Q: What does r²SCAN+rVV10 give for the reaction GaCl3(g) → GaCl2* + Cl* (dissociative adsorption; GaCl2 goes to the N rest atom and Cl to the Ga adatom) at an adatom and the nearest rest atom (bare Ga and bare N) on GaN (000-1) surface, 2×2, Ga adatoms, otherwise adsorbate-free (slab model with a 1.05 nm² lateral cell)?
A: The d(Ga–N) at the TS (bond formed) is 1.82 Å, the d(Cl–Ga) at the TS (bond formed) is 2.16 Å, the TS bond length of the Ga–Cl bond that is cleaved is 3.87 Å and the lower-bound estimate of the transition structure's imaginary frequency is 35 cm^-1.